DFT results

* PdNi2Zn (P4/mmm, no. 123): AM05+SOC density of states within about 0.2 eV of the Fermi level 1.047 states/eV per atom, largest spin moment on one atom 0.525 μB, largest orbital moment on one atom, in size 0.039 μB
* Ti2Cr (Cmcm), -1.2% uniaxial strain along [010]: DFT-LDA density of states within about 0.2 eV of the Fermi level 1.389 states/eV per atom
* TiHf2NbC4 (Pmm2, no. 25): MACE-MPA-0 (machine-learned potential) bulk modulus 274 GPa
* Mg4PtAgGe2 (P-6m2): PET-OMat-S (machine-learned potential) shear modulus (Hill average) 27.49 GPa, Young's modulus (Hill average) 72.82 GPa, elastic constant C11 119.7 GPa, elastic constant C12 82.41 GPa, elastic constant C13 28.48 GPa, elastic constant C33 115.0 GPa
* NbAu2 (P6/mmm), at 8 GPa: PET-OMAD-S (machine-learned potential) (remark: without LO-TO splitting) highest zone-center phonon frequency 192 cm-1
* InAl3As2Sb2 (R3m, no. 160), under 6 GPa: revTPSS calculated smallest direct gap 0.896 eV
* TaV2 (Cmcm): HSEsol+SOC calculated band gap 0.00 eV; vs experiment: TaV2 (C-15, Fd-3m): band gap 0 eV (a metal, no gap)
* InGaB2N4 (I-42m): DFT (PBEsol) lowest optical phonon at the zone centre (negative if imaginary) 205.2 cm⁻¹, mean electronic relative permittivity 6.377, long-wavelength refractive index (mean over directions) 2.525, birefringence (extraordinary less ordinary index) 0.114
* LaWF6 (Fm-3m, no. 225): r²SCAN+SOC calculated band gap 0.00 eV
* Zr2VRh (P4/mmm, no. 123): hybrid DFT (HSE06) (remark: without LO-TO splitting) highest zone-center phonon frequency 255 cm-1
* CsYIn2I4Br2 (P1, no. 1), ε = +2% along [001], all other strain components zero: r²SCAN0 calculated smallest direct gap 4.032 eV
* La2Zn3Al (Cm, no. 8), same cell size and shape as Y2Zn3Al: DFT (r2SCAN) mean distance to the nearest neighbour 2.734 Å, mean distance from the La site to its 16 nearest neighbours 3.300 Å